Computed values

crystal, space group, method, volume per atom [Å^3/atom]
MgCd2Ir2Ag, #107, r2SCAN-L, 17.1